Task: estimate the r²SCAN+rVV10 result for the reaction C2H5* → H* + C2H4(g) (β-hydride elimination; the group's β H atom goes to a surface As atom that is bonded to its site) at the two atoms of one dimer (As-C2H5 and bare As) on otherwise clean GaAs(001)-c(4×4)β (central member of a block of dimers, supercell area 1.28 nm²) (remark: the saddle covers only part of the step).
Answer: transition-state interatomic distance of the H–As bond made in the reaction 1.73 angstrom, TS bond length of the C–H bond that is cleaved 1.52 angstrom, R(As-C) in the transition-state geometry, shorter of the two bonds broken 3.96 angstrom, TS bond length of the longer of the two As–C bonds that are cleaved 4.05 angstrom and lower limit of the transition-state imaginary frequency 1043 cm⁻¹

Q: What does r²SCAN+rVV10 give for the reaction AsHC(CH3)3* → AsH2* + CH2C(CH3)2(g) (β-hydride elimination; the group's β H atom goes to the As atom that bore the alkyl) at the two atoms of one dimer (Ge-AsHC(CH3)3 and Ge-H) on germanium monolayer on silicon (001)-(2×1), hydrogen-passivated away from the reaction site (A = 2.36 nm² per surface cell) (remark: a structure isn't fully relaxed)?
A: The transition-state interatomic distance of the H–As bond made in the reaction is 1.97 angstrom, the TS bond length of the C–H bond that is cleaved is 1.21 angstrom, the R(As-C) in the transition-state geometry, shorter of the two bonds broken is 2.95 angstrom, the TS bond length of the longer of the two As–C bonds that are cleaved is 3.03 angstrom and the lower limit of the transition-state imaginary frequency is 119 cm⁻¹.